Computed values

Formula	Case	Theory	Remark	Result
amorphous HfO₂ film surface with an areal OH density of 6.7/nm²	HfCl4 adsorbed on a full inhibitor layer of 1,3-dimethylimidazol-2-ylidene (bound by IMe + H* → C5H9N2*; 0.8 per nm²), 1.19 nm² supercell, gas pressure 10 Pa	transition-state theory on optB88-vdW//r²SCAN+rVV10	not checked against measurements; one patch of a glass that a learned potential made; with estimated vibrations	log10 of the fractional coverage of physisorbed or chemisorbed intact molecules in equilibrium with the gas at 250 °C, not counting reactions 0.0
amorphous SiO₂ film surface with an areal OH density of 4.1/nm²	H2O adsorbed on a full inhibitor layer of butyltrihydroxysilane (bound by Si(nBu)(OH)3 + H* → SiC4H11O2* + H2O; 2.8 per nm²), lateral cell area: 1.45 nm²	transition-state theory on ωB97M-V//r²SCAN+rVV10	r2SCAN+rVV10 missed its lab check on layers' densities and losses; one patch of a glass that a learned potential made; the slab has a lower form	activation energy for molecular desorption from the Arrhenius equation at 250 °C 0.69 eV; 150 °C rate constant for desorption as the intact molecule, as log10(k/s⁻¹) 7.8; 250 °C rate constant for desorption as the intact molecule, as log10(k/s⁻¹) 9.4; 350 °C rate constant for desorption as the intact molecule, as log10(k/s⁻¹) 10.4; 450 °C rate constant for desorption as the intact molecule, as log10(k/s⁻¹) 11.2
bare W(110)	MoCl5 adsorbed on a full inhibitor layer of imidazole (bound by imidazole → C3H3N2* + ½ H2; 6.1 per nm²), less one molecule per cell,, 1.48 nm² cell	rev-vdW-DF2//r²SCAN+rVV10	not checked against measurements; the adsorbed precursor is ionized, so this holds only at about one per cell; the inhibitors move aside, over an unknown barrier	ΔE_ads for the molecularly adsorbed state (negative = stable) -3.34 eV
bare TiN(100)	reaction RuO4 → RuO3* + O* at a full inhibitor layer of methanesulfonic acid (bound by MeSO3H → CH3SO3* + ½ H2; 5.6 per nm²), 1.78 nm² cell, gas at 10 Pa	transition-state theory on rev-vdW-DF2//r²SCAN+rVV10	not checked against measurements; from a constrained structure, not a true saddle; its electronic state is in doubt; the adsorbed precursor is ionized, so this holds only at about one per cell; with estimated vibrations	log10 of the surface reaction rate constant relative to the adsorbed state, k in s⁻¹, T = 250 °C -32.0